First-principles data

r2SCAN with HSE06 band edges run on ScAl7N8 (Cm), Mn on Al's site, an ordered alloy, on the 2a site with 4 N neighbours at a mean 1.91 Å (remark: a further charge may be stable; this method missed its lab check) finished: highest stable charge = 2 e, lowest stable charge = -1 e
RPBE//rev-vdW-DF2 run on N2O* → N2* + O* on Ru(0001) already carrying 2.0 × 10¹⁴ CH2CHCHCH2/cm², supercell area of 1.02 nm² (remark: not checked against measurements) finished: reaction energy (each species adsorbed separately) = -2.87 eV